When GeBiSe3 in R-3 is calculated with rev-vdW-DF2 (remark: without LO-TO splitting), the top zone-centre optical mode is 299 1/cm.

When CaLaPt4 in F-43m, cubic is calculated with MACE-MPA-0 (machine-learned potential), the arithmetic mean of the Voigt and Reuss shear moduli is 49.38 GPa, the Young's modulus E in the Hill approximation is 131.6 GPa, the elastic stiffness c11 is 180.8 GPa, the elastic stiffness c12 is 105.5 GPa, the elastic stiffness c44 is 59.20 GPa and the Poisson's ratio from the Hill-averaged bulk and shear moduli is 0.332.

When 1T-platinum disulfide in P-3m1, trigonal is calculated with HSE06+D3, the lattice parameter a is 3.534 Å, the length of lattice vector c is 5.120 Å, the density is 7.770 g cm⁻³, the ⟨dNN⟩ is 2.371 Å, the minimum first-shell distance around S is 2.371 Å and the d_max from S to its first coordination shell is 2.371 Å. Experimentally, it has a = 3.544, c = 5.029 Å (CdI2 type) and a density of 7.85 g/cm³ (hexagonal, 298 K).

When C3Si7 in Imm2, orthorhombic is calculated with PBEsol, the cell volume per atom is 14.2 Å³ per atom.